Calculated properties

Compound & Space group & Case & Method & Energy relative to the unstrained structure [meV atom⁻¹] & Average in-plane stress (σ$_{xx}$ + σ$_{yy}$)/2 (tensile > 0) [GPa] \\
\hline
TiMo$_3$CN$_3$ & P3m1, No. 156 & biaxially strained by +1.6% in the (0001) plane, cell otherwise fixed & PET-OMAD-S (machine-learned potential) & 10.74 & 10.58 \\